DFT results

## Si(100)-(2×1):H with one H per dimer atom, etch step (*Si)2SiI2 + HI(g) → (*Si)SiI3 + *SiH (HI breaking the Si-Si back bond; once the site has reacted with 1 HI), lateral cell size: 1.18 nm²
HSE06-D3(BJ)//r2SCAN+rVV10 results
remark: its k-points omit Γ, so the gap may be too wide
theoretical gap of the thin slab with its surface states (before the step): 2.17 eV
highest occupied level of the slab (before the step, relative to vacuum): -5.59 eV
lowest unoccupied level of the slab (before the step, relative to vacuum): -3.43 eV
theoretical gap of the thin slab with its surface states (at the transition state): 1.41 eV
theoretical gap of the thin slab with its surface states (with the products adsorbed): 2.22 eV

## bare Rh(111), band of the skeletal bend at CH bonded to two C and Rh (mixed with the antisymmetric Rh-C stretch of CH bonded to two C and Rh; Rh-C stretch of CH bonded to two C and Rh; the 3rd highest in wavenumber of 3 such; one mode per cell) at the reacting site before the step C5H5* + H* → CpH (earlier: CpH dissociates at a bond to H), 1.0 nm² cell
DFT-PBEsol results
remark: not checked against measurements
infrared intensity (per cell, field normal to the surface): 0.0 km/mol

## baddeleyite (zirconium(IV) oxide), Ga_Zr–Hf_Zr, charge 0, spin 1/2, about C1 symmetry, nucleus: Ga with 6 O at 1.91 to 2.17 Å, part of the defect, 2.17 Å from the atom with the most spin
hybrid DFT (HSE06) results
remark: a lower, rearranged state exists
quadrupole coupling eQVzz/h of ⁶⁹Ga: 24.4 MHz
field-gradient asymmetry η: 0.39
net spin on the atom (in its Voronoi cell): -0.007 electrons
net s spin on the atom (in its PAW sphere): -0.002 electrons
net p spin on the atom (in its PAW sphere): -0.005 electrons
net d spin on the atom (in its PAW sphere): -0.001 electrons

## titanium(III) nitride (Fm-3m), vacancy-assisted Cd migration, on the Ti sublattice, in a pair with one Ti vacancy
RPBE on r2SCAN geometries results
remark: not checked against measurements
solute-vacancy binding energy (positive if they attract): 0.04 eV

## Os2Al3 (I4/mmm), O at a vacancy of Os near Os on Al's site, replacing one 4e Al atom
DFT-PBEsol results
remark: not checked against measurements
formation energy relative to that of off-center O on Al's site, at the 4e Al site: -0.75 eV

## amorphous Ga-Zn oxide (Ga:Zn = 1:1), Ga atom (bonded to 5 O; 3.63 Å from the defect) at interstitial H (charge -1; as H on metal; nearest metals Zn at 1.6 Å, Zn at 2.0 Å, Zn at 3.2 Å, Ga at 3.2 Å and Zn at 3.5 Å)
HSE06 on r2SCAN geometries results
remark: such values missed their lab check; a learned potential made the glass; usually not the lowest form at this charge; the sign means little, as η is near 1
quadrupole coupling C_Q of ⁷¹Ga: -17.0 MHz

## rhombohedral LaAlO3 (R-3c), Co on Al's site
r2SCAN with HSE06 band edges results
remark: not converged with the cell's size; less sure for a partly filled d or f shell; r2SCAN misplaces the host's 4f levels; the host's gap may be too narrow; this method missed its lab check
transition level above valence band (+2/+1): 0.62 eV
transition level below conduction band (+2/+1): 4.70 eV

## V_As near the HfO2/GaAs(001) interface (Ga-terminated GaAs), at 1.8 Å into GaAs off interface 1, the cation-terminated GaAs (001) upper face bordering HfO2, with bonds to 4 Ga
hybrid DFT (HSE06) results
remark: one site in one model; one charge is only metastable; the defect moves or rebonds away from this site; not converged with the cell's size; this method missed its lab check
transition level above valence band of GaAs (-3/-4): 2.25 eV
transition level below conduction band of GaAs (-3/-4): -1.00 eV
transition level above valence band of amorphous HfO2 (-3/-4): 4.42 eV
transition level below conduction band of amorphous HfO2 (-3/-4): 1.13 eV

## C (Fd-3m), Al on C's site next to O on C's site, charge -2, spin 1/2, about C1 symmetry, nucleus: Al with 1 O at 1.64 Å and 4 C at 1.81 to 2.21 Å, part of the defect, 2.5 Å from the atom with the most spin
PBEsol on HSE06 geometries results
remark: the isotropic part lacks core polarization
isotropic ²⁷Al hyperfine coupling a: -5.68 MHz
axial ²⁷Al hyperfine coupling b (A∥ = a + 2b): 1.15 MHz

## AlH(N(CH3)2) adsorbed on Al/Cu-terminated η2-CuAl(001) (axes b < c < a)
RPBE//rev-vdW-DF2 results
remark: the same calculation in rev-vdW-DF2 missed its lab check
formation energy (against Al(s), CH4(g), NH3(g) and H2(g)): 1.43 eV

## monoclinic (P21/c) HfO2 with La on 3.12% of the cation sites, Y on 3.12% of the cation sites and compensating vacancies on 1.56% of the O sites, stress-free, one quasi-random Hf30LaYO63 cell
r2SCAN+rVV10 results
effective coordination number of O: 3.4
mean bond length of O: 2.131 Å

## 4H-SiC (11-20), clean, C atom (in C2H5O; bonded to 3 H and C) of reacted EtOH (split into C2H5O (on Si) and H (on C)), adsorbate coverage of 0.93 per nm²
r2SCAN on r2SCAN+rVV10 geometries results
remark: other products may be lower
Bader charge of C (ground state): 0.07 e
Bader charge of C (with the core hole, counting its charge): -1.08 e
adsorbate's gain of Bader electrons with the core hole (which overstates the charge transfer): 0.11

## hydroxylated (-111) face of monoclinic-phase HfO2 bearing 2.3 terminal and 2.3 bridging OH groups per square nanometer, C atom (in C9H16HfN2; bonded to 2 H, N and Hf) of the adsorbed product of the step O-Hf(C5H5)(NMe2)2* + O → O-Hf(C5H5)(NMe2)(NMeCH2)* + OH (earlier: HfCp(NMe2)3 binds at O-H and loses NMe2 as HNMe2), adsorbate coverage of 0.76 per nm²
PBEsol ΔSCF on r2SCAN+rVV10 geometries results
remark: its lab check passed, but had no case like this; the product may have lower forms
core-level C 1s binding energy (from the vacuum level of the adsorbate-free surface, calibrated to one measured line): 289.49 eV

## HfZrO4 (Pc), Si on Hf's site next to a vacancy of O, on the O site with 2 Hf + 1 Zr neighbours at a mean 2.11 Å, net spin 1 μB at charge +1 and 0 μB at charge 0, in a metastable form at charge +1
DD-r2SCAN results
remark: it has rearranged away from the named sites; one charge is never the lowest (negative U)
transition level above valence band (+1/0): 3.20 eV
transition level below conduction band (+1/0): 3.13 eV

## sublimation 1/2 Ag2(thd)2(PEt3)2(s) → AgC17H34O2P(g), crystalline molecular solid, P-1 symmetry, primitive-cell Z = 2
r2SCAN+rVV10//rev-vdW-DF2 results
remark: the same calculation in rev-vdW-DF2 missed its lab check on differences between like compounds
sublimation enthalpy at 298 K: 152.6 kJ/mol

## α-Al2O3 (R-3c), C on O's site next to C on O's site, charge +1, spin 1/2, about C1 symmetry, nucleus: Al with 3 O at 1.74 to 1.80 Å and 2 C at 2.02 to 2.06 Å, 2.02 Å from the atom with the most spin
PBEsol on HSE06 geometries results
remark: the isotropic part lacks core polarization
isotropic ²⁷Al hyperfine coupling a: 15.1 MHz
axial ²⁷Al hyperfine coupling b (A∥ = a + 2b): 2.41 MHz

## β-Si3N4(0001) with 6.0 NH2 and 6.0 NH per nm², band of the symmetric stretch of H bonded to two B (one mode per cell) at the reacting site after the step N-H* + B2H6 → N-B2H5* + H2, 1.5 nm² cell
DFT-PBEsol results
remark: such values missed their lab check in r2SCAN+rVV10; the product may have lower forms
harmonic wavenumber: 1997 cm-1

## w-aluminium nitride, Ge_Al–Hf_Al, charge -2, atom: Hf with 4 N at 2.01 to 2.29 Å and 1 Ge at 2.47 Å, part of the defect
PBEsol ΔSCF on r2SCAN geometries results
remark: such values missed their lab check, which had only other elements; the frozen core may make Hf's shifts 10 to 20% too large
core-level Hf 4f binding-energy shift (relative to Hf on Al's site at charge +1): -3.24 eV

## niobium(III) nitride (Fm-3m), compressed along the [111] axis, cell otherwise free to relax
DFT (r2SCAN) results
remark: in r2SCAN the structure is unstable, or nearly so, even before it's strained
true compressive stress (at 12% compressive strain): 32.3 GPa
true compressive stress (at 14% compressive strain): 34.6 GPa
true compressive stress (at 16% compressive strain): 36.0 GPa
true compressive stress (at 17.3% compressive strain): 36.5 GPa
true compressive stress (at 18% compressive strain): 36.5 GPa
true compressive stress (at 19% compressive strain): 35.6 GPa

## reaction Al(C2H5)3I* → Al(C2H5)3* + I* on Al-terminated D023-ZrAl3(110)
RPBE//rev-vdW-DF2 results
remark: this method puts whole depositions too far uphill
reaction energy (each species adsorbed separately): -0.23 eV

## the gas-phase ligand exchange MoO2Cl2 + Ga(CH3)3 → MoO2(CH3)Cl + Ga(CH3)2Cl
ωB97M-V//ωB97X-D3(BJ) results
remark: not checked against measurements
reaction enthalpy at 298 K: -34.2 kJ/mol
Gibbs energy of reaction at 100 °C and 1 bar: -37.7 kJ/mol
Gibbs energy of reaction at 200 °C and 1 bar: -39.0 kJ/mol
Gibbs energy of reaction at 300 °C and 1 bar: -40.4 kJ/mol
Gibbs energy of reaction at 400 °C and 1 bar: -41.9 kJ/mol

## aluminium arsenide (F-43m), recoil event initiated on the arsenic sublattice, PKA bonded to 4 Al, 144-atom supercell, 0 K, recoil along [-0.08 -1 -0.75], 33° from the direction to a bonded neighbor, impact parameter 0.6 Å relative to the As atom 4.0 Å ahead
r2SCAN molecular dynamics results
farthest excursion of the struck atom (after a recoil of 20.6 eV): 3.68 Å
farthest excursion of the struck atom (after a recoil of 24.8 eV): 3.76 Å
farthest excursion of the struck atom (after a recoil of 29.7 eV): 4.00 Å
farthest excursion of the struck atom (after a recoil of 35.7 eV): 4.76 Å
farthest excursion of the struck atom (after a recoil of 42.8 eV): 5.39 Å
farthest excursion of the struck atom (after a recoil of 46.9 eV): 5.71 Å

## columbium carbide (Fm-3m), vacancy-assisted K migration, on the Nb sublattice, in a pair with one Nb vacancy
DFT (r2SCAN) results
remark: not checked against measurements; may not be converged with the cell's size; the host rearranges differently round the pair and the lone vacancy
solute-vacancy binding energy (positive if they attract): 0.36 eV

## wurtzite gallium mononitride, Be_Ga–Ca_Ga, charge -1, spin 1/2, about C1 symmetry, nucleus: Ga with 4 N at 1.94 to 1.96 Å, 4.46 Å from the atom with the most spin
hybrid DFT (HSE06) results
remark: the sign means little, as η is near 1
quadrupole coupling eQVzz/h of ⁶⁹Ga: -3.82 MHz
field-gradient asymmetry η: 0.99